Calculated properties

HSE06 on r2SCAN geometries gives a Ga atom (bonded to 4 O; 3.80 Å from the defect) (the higher in coupling of 2 such) at interstitial H (charge +1; as a hydroxyl; nearest metals Ga at 2.4 Å, Ga at 2.4 Å, Ga at 2.5 Å, Ga at 2.5 Å and Ga at 2.6 Å) in amorphous Ga2O3 (remark: such values missed their lab check; a learned potential made the glass) a ⁷¹Ga QCC (C_Q) of 17.8 MHz. HSE06 on r2SCAN geometries gives a Ga atom (bonded to 5 O; 3.40 Å from the defect) at an O vacancy holding one H (charge -1; as H on metal; the missing O was bonded to 2 In and 2 Zn; nearest metals Zn at 1.7 Å, In at 1.8 Å, Zn at 2.0 Å, In at 2.4 Å and In at 3.5 Å) in amorphous In-Ga-Zn-O (In:Ga:Zn = 2:1:3) (remark: such values missed their lab check; a learned potential made the glass; it may ionize in a larger cell; metals trap two of the electrons, and in HSE06 such forms are almost never as stable as charge +1) a ⁷¹Ga QCC (C_Q) of 16.9 MHz. DFT-r2SCAN gives a Ga atom (bonded to 4 O; to 5 O without the defect; 2.65 Å from the defect) at an O vacancy (charge +2; the missing O was bonded to 3 Ga; nearest metals Ga at 2.1 Å, Ga at 2.3 Å, Ga at 2.7 Å, Ga at 2.7 Å and Ga at 3.8 Å) in a-In-Ga-O (cation ratio In:Ga = 1:5) (remark: such values missed their lab check; a learned potential made the glass) a ⁷¹Ga QCC (C_Q) of 20.7 MHz and an asymmetry parameter of the nuclear quadrupole interaction of 0.73. DFT-r2SCAN gives a Ga atom (bonded to 4 O; 3.44 Å from the defect) at an O vacancy holding two H (charge +2; as one H on metal and a hydroxyl; the missing O was bonded to 2 Ga and 2 Zn; nearest metals Zn at 1.5 Å, Ga at 1.9 Å, Zn at 2.2 Å, Ga at 2.3 Å and Ga at 3.3 Å) in amorphous In-Ga-Zn-O (In:Ga:Zn = 1:3:2) (remark: such values missed their lab check; a learned potential made the glass) a ⁷¹Ga QCC (C_Q) of -12.8 MHz and an asymmetry parameter of the nuclear quadrupole interaction of 0.24. HSE06 on r2SCAN geometries predicts that a Ga atom (bonded to 4 O at 1.82 to 1.89 Å) (the higher in coupling of 2 such) in amorphous In-Ga-Zn-O (In:Ga:Zn = 3:2:1) (pristine, quenched model 7) (remark: such values missed their lab check; a learned potential made the glass) has a ⁷¹Ga QCC (C_Q) of 19.5 MHz. DFT-r2SCAN gives a Ga atom (bonded to 5 O; 2.59 Å from the defect) at an O vacancy holding one H (charge -1; as H on metal; the missing O was bonded to 2 Ga; nearest metals Ga at 1.4 Å, Ga at 1.7 Å, Ga at 2.6 Å, In at 2.9 Å and In at 3.5 Å) in amorphous In-Ga oxide (In:Ga = 1:2) (remark: such values missed their lab check; a learned potential made the glass; metals trap two of the electrons, and in HSE06 such forms are almost never as stable as charge +1) a ⁷¹Ga QCC (C_Q) of 18.9 MHz and an asymmetry parameter of the nuclear quadrupole interaction of 0.40. DFT-r2SCAN gives a Ga atom (bonded to 5 O; 3.96 Å from the defect) at an O vacancy with one H 2.2 Å away (charge -1; as H on metal; the missing O was bonded to 2 Ga and 1 Zn; the metals nearest to the vacant site are Ga at 1.6 Å, Ga at 1.7 Å, Zn at 2.4 Å, Ga at 3.0 Å and Ga at 3.1 Å) in a-Ga-Zn-O (cation ratio Ga:Zn = 5:1) (remark: such values missed their lab check; a learned potential made the glass; metals trap two of the electrons) a ⁷¹Ga QCC (C_Q) of 5.4 MHz and an asymmetry parameter of the nuclear quadrupole interaction of 0.34. HSE06 on r2SCAN geometries predicts that a Ga atom (bonded to 4 O at 1.82 to 1.96 Å) in amorphous In-Ga-Zn-O (In:Ga:Zn = 4:1:1) (pristine, quenched model 7) (remark: such values missed their lab check; a learned potential made the glass; the sign means little, as η is near 1) has a ⁷¹Ga QCC (C_Q) of -20.8 MHz. DFT-r2SCAN predicts that a Ga atom (bonded to 4 O; 3.14 Å from the defect) at interstitial H (charge -1; as H on metal; nearest metals Ga at 1.6 Å, Zn at 2.2 Å, Zn at 2.6 Å, Ga at 3.1 Å and Ga at 3.2 Å) in amorphous In-Ga-Zn oxide (In:Ga:Zn = 1:2:1) (remark: such values missed their lab check; a learned potential made the glass; usually not the lowest form at this charge; includes a lasting rearrangement of the glass) has a ⁷¹Ga QCC (C_Q) of 12.3 MHz and an asymmetry parameter of the nuclear quadrupole interaction of 0.89. DFT-r2SCAN gives a Ga atom (bonded to 4 O; 3.78 Å from the defect) at an O vacancy holding one H (charge +1; as H on metal; the missing O was bonded to 3 Ga; nearest metals Ga at 1.8 Å, Ga at 1.9 Å, Ga at 2.5 Å, Zn at 3.4 Å and Zn at 3.6 Å) in a-Ga-Zn-O (cation ratio Ga:Zn = 1:2) (remark: such values missed their lab check; a learned potential made the glass; includes a lasting rearrangement of the glass) a ⁷¹Ga QCC (C_Q) of 23.4 MHz and an asymmetry parameter of the nuclear quadrupole interaction of 0.78. HSE06 on r2SCAN geometries gives a Ga atom (bonded to 4 O at 1.82 to 1.91 Å) (the lower in coupling of 2 such) in a-Ga-Zn-O (cation ratio Ga:Zn = 1:1) (pristine, quenched model 3) (remark: such values missed their lab check; a learned potential made the glass) a ⁷¹Ga QCC (C_Q) of 16.9 MHz. HSE06 on r2SCAN geometries predicts that a Ga atom (bonded to 4 O at 1.81 to 1.89 Å) in amorphous In-Ga-Zn-O (In:Ga:Zn = 2:3:1) (pristine, quenched model 3) (remark: such values missed their lab check; a learned potential made the glass) has a ⁷¹Ga QCC (C_Q) of -17.0 MHz. DFT-r2SCAN gives a Ga atom (bonded to 5 O at 1.81 to 2.07 Å) in amorphous In-Ga-Zn-O (In:Ga:Zn = 1:4:1) (pristine, quenched model 7) (remark: such values missed their lab check; a learned potential made the glass) a ⁷¹Ga QCC (C_Q) of -23.8 MHz and an asymmetry parameter of the nuclear quadrupole interaction of 0.19. DFT-r2SCAN predicts that a Ga atom (bonded to 4 O; 3.57 Å from the defect) at an O vacancy holding one H (charge -1; as H on metal; the missing O was bonded to 3 Ga; nearest metals Ga at 1.5 Å, Ga at 1.7 Å, Ga at 2.1 Å, Zn at 3.6 Å and Ga at 3.6 Å) in a-Ga-Zn-O (cation ratio Ga:Zn = 2:1) (remark: such values missed their lab check; a learned potential made the glass; metals trap two of the electrons) has a ⁷¹Ga QCC (C_Q) of -17.9 MHz and an asymmetry parameter of the nuclear quadrupole interaction of 0.22. DFT-r2SCAN gives a Ga atom (bonded to 4 O; 2.52 Å from the defect) at an O vacancy holding one H (charge -1; as H on metal; the missing O was bonded to 3 In and 1 Zn; nearest metals In at 1.8 Å, In at 2.1 Å, Zn at 2.2 Å, In at 2.3 Å and Ga at 3.2 Å) in amorphous In-Ga-Zn-O (In:Ga:Zn = 2:1:1) (remark: such values missed their lab check; a learned potential made the glass; it may ionize in a larger cell; metals trap two of the electrons, and in HSE06 such forms are almost never as stable as charge +1) a ⁷¹Ga QCC (C_Q) of 16.6 MHz and an asymmetry parameter of the nuclear quadrupole interaction of 0.36. DFT-r2SCAN gives a Ga atom (bonded to 4 O; to 5 O without the defect; 3.35 Å from the defect) at interstitial H (charge -1; as H on metal; nearest metals In at 1.8 Å, In at 2.1 Å, In at 3.1 Å, Ga at 3.3 Å and Ga at 3.3 Å) in amorphous In-Ga oxide (In:Ga = 1:1) (remark: such values missed their lab check; a learned potential made the glass; usually not the lowest form at this charge; includes a lasting rearrangement of the glass) a ⁷¹Ga QCC (C_Q) of -15.2 MHz and an asymmetry parameter of the nuclear quadrupole interaction of 0.80. DFT-r2SCAN gives a Ga atom (bonded to 4 O; 3.45 Å from the defect) at an O vacancy (charge 0; the missing O was bonded to 2 Ga and 1 Zn; nearest metals Ga at 1.3 Å, Ga at 1.5 Å, Zn at 2.6 Å, Zn at 3.1 Å and Zn at 3.1 Å) in amorphous Ga-Zn oxide (Ga:Zn = 1:5) (remark: such values missed their lab check; a learned potential made the glass; the sign means little, as η is near 1) a ⁷¹Ga QCC (C_Q) of -14.0 MHz and an asymmetry parameter of the nuclear quadrupole interaction of 0.95. HSE06 on r2SCAN geometries gives a Ga atom (bonded to 5 O; to 4 O without the defect; 3.78 Å from the defect) at an O vacancy holding one H (charge +1; as H on metal; the missing O was bonded to 3 In and 1 Ga; nearest metals In at 2.0 Å, In at 2.4 Å, Ga at 2.5 Å, In at 2.6 Å and In at 2.8 Å) in a-In-Ga-O (cation ratio In:Ga = 3:1) (remark: such values missed their lab check; a learned potential made the glass; includes a lasting rearrangement of the glass) a ⁷¹Ga QCC (C_Q) of 21.5 MHz. DFT-r2SCAN predicts that a Ga atom (bonded to 5 O; 2.89 Å from the defect) at interstitial H (charge +1; as a hydroxyl; nearest metals In at 2.5 Å, In at 2.6 Å, Ga at 2.9 Å, In at 3.2 Å and In at 3.5 Å) in low-density a-InGaZnO4 model with ρ = 5.53 g·cm⁻³ (remark: such values missed their lab check; a learned potential made the glass) has a ⁷¹Ga QCC (C_Q) of 5.6 MHz and an asymmetry parameter of the nuclear quadrupole interaction of 0.81.